Computed values

crystal & space group & system & method & mean distance to the nearest neighbour [Å] & distance between the film's outermost nuclei [Å] & shortest distance between two atoms [Å] \\
\hline
CuNi5 & P-6m2 & (11-20) surface, 7.4 Å film & PBEsol & 2.361 & 6.127 & 2.331 \\
Pd2Ag2Al & I4/mmm & (110) surface, 8.2 Å film & r²SCAN & 2.649 & 6.318 & 2.485 \\